When the prereaction complex for gas-phase formation of Hf(OH)3I and HI from Hf(OH)2I2 and H2O by protonolysis (calculated as a singlet) is calculated with ωB97X-D3(BJ), the d(H–I) for the bond formed by the reaction is 2.83 angstrom and the H-I Mayer bond order (bond formed by the reaction) is 0.03.
We ran r2SCAN+rVV10 on the reaction Sn-O + H2O → Sn-OH + H-O of one molecule with one Sn-O bond in glassy SnO2 (a single typical 2.05 Å bond between the attacked Sn (bound to 6 O) and the leaving O (bound to 3 Sn, angles to the bond 102° and 130°)) (remark: this method missed its lab check on reaction energies; a learned potential made the glass; other bonds change too; the search is unsure in glasses with a metal; the attacked bond doesn't fully break; includes a lasting rearrangement of the glass) and found that its E(product) − E(empty glass) − E(free molecule) is 0.41 eV.
When an O atom (bonded to 1 Ga and 3 Zn; to 3 Zn without the defect; 1.97 Å from the defect) at interstitial H (charge -1; as a hydroxyl; nearest metals Zn at 2.4 Å, Zn at 2.5 Å, Zn at 2.6 Å, Zn at 2.6 Å and Ga at 3.2 Å) in Ga-Zn-O in the amorphous phase (Ga:Zn at. ratio 1:2) is calculated with DFT-r2SCAN (remark: such values missed their lab check; a learned potential made the glass; metals trap two of the electrons, and in HSE06 such forms are almost never as stable as charge +1; includes a lasting rearrangement of the glass), the nuclear quadrupole coupling constant C_Q of ¹⁷O is -1.60 MHz and the quadrupole asymmetry parameter η is 0.43.
When a C atom (bonded to 3 H and Pt, and to Hf of the surface) of intact adsorbed Pt(MeCp)Me3 on clean monoclinic HfO2(-111) slab (at a coverage of 0.76/nm²) is calculated with HSE06 ΔSCF on r2SCAN+rVV10 geometries (remark: not checked against measurements), the core-level C 1s binding-energy shift (relative to C bonded to 3 H and Pt in gaseous Pt(MeCp)Me3) is 0.15 eV.
We ran LAK on r2SCAN geometries on an In atom (bonded to 5 O at 2.00 to 2.23 Å) in In-Ga-O in the amorphous phase (In:Ga at. ratio 3:1) (melt-quench model no. 6, without defects) (remark: such values missed their lab check, which had only other elements; a learned potential made the glass) and found that its indium-115 quadrupolar coupling C_Q is 240 MHz.
When the reaction Al(C2H5)3* → Al(C2H5)2* + C2H5* on Al-terminated γ-TiAl(110) precovered with 7.3 Br per nm² (simulation cell of 1.37 nm² in the surface plane) is calculated with optB88-vdW//rev-vdW-DF2 (remark: the same calculation in rev-vdW-DF2 missed its lab check on clean surfaces' barriers; the layer has a lower arrangement that the search missed; the saddle has no imaginary mode on a rigid slab; the surface itself rearranges; may include a further rebuilding of the surface; the saddle is mainly another motion than the bond's breaking; the clean surface's value is doubtful; it binds differently on the clean surface), the transition-state destabilisation relative to the clean surface, both energies referenced to the gas (positive = less stable) is 0.04 eV.
When near-interface H interstitial in the m-HfO2(001)/a-SiO2 stack (amorphous SiO2 layer, 0.2 Å away from interface 2, bonded to 1 oxygen when the charge is +2, and to 1 hafnium and 1 silicon when it is -1) is calculated with DFT-HSE06 (remark: one site in one model; a metastable level; includes a wider rearrangement of the stack; its rebonding leaves an atom further out short of a bond; the H stays a proton, with its electrons on the stack's own atoms; this method missed its lab check; includes rebonding), the ε_opt(0→+1) above the m-HfO2 VBM is 0.59 eV, the E_rel (q: 0 → +1, after the vertical transition) is 4.12 eV and the total mass-weighted displacement, +1/0 is 18.7 amu^½ Å.
When surface Co(CH2CHCH2)(CO)3 splitting into Co(CO)3 and CH2CHCH2, all adsorbed, on Co/Si-terminated CoSi(100) precovered with 2.6 N(CH3)2 per nm² (simulation cell of 1.56 nm² in the surface plane) is calculated with harmonic transition-state theory on rev-vdW-DF2 (remark: this method missed its lab check on clean surfaces' barriers; an adsorbed state may be short-lived; the path may rise further; only an estimate, as no saddle converged; may be too fast, as any rise to the separated fragments isn't counted; further bonds break past the saddle), the 200 °C forward rate constant, log10(k/s⁻¹) is 8.0, the 300 °C forward rate constant, log10(k/s⁻¹) is 9.0 and the 400 °C forward rate constant, log10(k/s⁻¹) is 9.7.
We ran RPBE on r2SCAN geometries on interstitial B in amorphous Ta40W35Si25 (inserted into the largest voids, then relaxed, average over sites) (remark: not checked against measurements; a learned potential made the glass; the glass settled further at some sites) and found that its formation energy in the B-rich limit (bulk B reference) is -0.49 eV.
We ran LC-ωPBE-D3(BJ)/SMD//B3LYP-D4 on the aqueous cleavage of the Si-O bond of Si(OSiH3)F2-OSiH3 (a cluster model of SiO2) by H3PO4 (6 further explicit waters, etchant at 1 mol/L, an alternative to the lowest path found, associative path) (remark: this method missed its lab check) and found that its ΔG‡(25 °C, largest rise from reactants or any earlier minimum) is 67.3 kJ/mol.
We ran PBE0-D3(BJ)//ωB97X-D3(BJ) on the reactant complex of the gas-phase protolysis MoI4 + HN(CH3)2 → Mo(N(CH3)2)I3 + HI (triplet) (remark: not checked against measurements) and found that its ΔH(298 K) relative to separated reactants is -96.9 kJ/mol.
When an unsupported nanowire of diameter 0.84 nm with its axis along [110], made of tetragonal ditantalum silicide [I4/mcm] (30-atom Ta20Si10 repeat unit) is calculated with PBEsol on rescaled r2SCAN geometries (remark: partly reconstructed from the ideal cut), the electronic density of states at the Fermi energy, N(EF) is 0.702 states/(eV atom).
When an O atom (bonded to 1 In, 1 Ga and 2 Zn; 3.66 Å from the defect) at an O vacancy holding one H (charge +1; as H on metal; the missing O was bonded to 1 Ga and 3 Zn; nearest metals Zn at 1.9 Å, Zn at 1.9 Å, Ga at 2.4 Å, Zn at 3.0 Å and Ga at 3.4 Å) in amorphous 1:3:2 indium-gallium-zinc oxide is calculated with DFT-r2SCAN (remark: not checked against measurements; a learned potential made the glass; without the cell's charged background, about 0.2 eV higher per unit of positive charge; with the core hole its sign may differ), the O 1s binding energy shift without final-state effects, relative to the O average in the defect-free film is 0.18 eV and the initial-state ΔBE(O 1s) vs. the same atom without the defect is 0.14 eV.
When a C atom (bonded to 3 H and C; one of 9 alike) of intact adsorbed Ta(NtBu)(NEt2)3 on bare Si(100) in the p(2×2) buckled-dimer reconstruction (at a coverage of 0.42/nm²) is calculated with PBEsol ΔSCF on r2SCAN+rVV10 geometries (remark: its lab check passed, but had no case like this; at best metastable, as a reacted form is lower), the EB(C 1s) (adsorbate-free surface E_vac = 0, calibrated to one experimental line) is 290.28 eV.
When a defect pair of substitutional gallium on the hafnium site and an interstitial hydrogen atom (Ga_Hf–H_i) in ordered Hf0.5Zr0.5O2 [Pc] (polar orthorhombic phase, Hf and Zr in alternate (001) planes, charge +1, spin 1/2, about C1 symmetry, nucleus: Ga with 5 O at 1.92 to 2.01 Å and 1 H at 2.15 Å, part of the defect, 2.5 Å from the atom with the most spin) is calculated with r2SCAN on HSE06 geometries (remark: a lower, rearranged state exists), the nuclear quadrupole coupling constant (NQCC) of gallium-69 is 16.3 MHz and the integrated spin magnetization in the atom's Voronoi volume is -0.001 electrons.
We ran rev-vdW-DF2 on the CH3OH* → CH2OH* + H* step on an Ru(10-15) slab with 2.4 Me-amd per nm² already adsorbed (1.69 nm² cell, Me-amd: N,N'-dimethylacetamidinate) (remark: this method missed its lab check on clean surfaces' barriers; any barrier to entering the layer is left out) and found that its TS energy vs. gas-phase reactant is -0.08 eV.